Simulation summary

* Q³ α-cristobalite SiO<sub>2</sub>(101) surface (4.9 SiOH nm⁻²), gain peak (mostly the antisymmetric N-H stretch of NH2 bonded to N and Ru) in the infrared difference spectrum (after less before, reacting groups only, field normal to the surface, 20 cm-1 line width) of the step O-Ru(EtCp)* + N2H4 → O-Ru(NHNH2)* + EtCpH (earlier: Ru(EtCp)(dmpd) binds at O-H and loses dmpd as Hdmpd; dmpd = 2,4-dimethylpentadienyl), A<sub>cell</sub> = 1.6 nm²: r2SCAN+rVV10 (remark: not checked against measurements; the product may have lower forms) IR intensity gain per cell, expressed as a single line of equal peak height 12 km/mol
* amorphous InGaZnO4 with 6.9 OH per nm², gain peak (mostly the antisymmetric C-H stretch of CH3 bonded to Al) in the infrared difference spectrum (after less before, reacting groups only, field normal to the surface, 20 cm-1 line width) of the step O-H* + O-AlMe2* → (O)2AlMe* + CH4 (earlier: AlMe3 monomer binds at O-H and loses Me as CH4), 1.2 nm² cell: r2SCAN+rVV10 (remark: not checked against measurements; one small patch, and a learned potential made the glass; noisy force constants; the product may have lower forms) IR intensity gain per cell, expressed as a single line of equal peak height 2.7 km/mol
* otherwise H-terminated Si(001)-2×1, gain peak (mostly the symmetric C-H stretch of CH3 bonded to Si) in the infrared difference spectrum (after less before, reacting groups only, field normal to the surface, 20 cm-1 line width) of the step SiH3CH3(g) → SiH3* + CH3* (at the two atoms of one dimer (bare Si and bare Ge)), A<sub>cell</sub> = 2.4 nm²: r2SCAN+rVV10 (remark: not checked against measurements; the product may have lower forms) IR intensity gain per cell, expressed as a single line of equal peak height 2.1 km/mol